DFT results

Compound	System	Method	Remark	Principal ⁶⁹Ga hyperfine value (smallest in size) [MHz]	Principal ⁶⁹Ga hyperfine value (middle in size) [MHz]	Principal ⁶⁹Ga hyperfine value (largest in size) [MHz]
monoclinic Ga₂O₃	Oᵢ-Ti_Ga, charge 0, spin 1/2, on the Ga site with 6 O at a mean 2.00 Å, about C1 symmetry, nucleus: Ga with 4 O at 1.83 to 1.90 Å, 2.38 Å from the atom with the most spin	DFT-HSE06	this charge is never the stable one; the isotropic part lacks core polarization	-33.9	-34.9	-37.0
gallium nitride GaN	Fe_Ga-As_N, charge 0, spin 5/2, about C3v symmetry, nucleus: Ga with 4 N at 1.93 to 1.97 Å, 2.89 Å from the atom with the most spin, mean of 3 alike	DFT-HSE06	the isotropic part lacks core polarization	4.52	5.50	7.39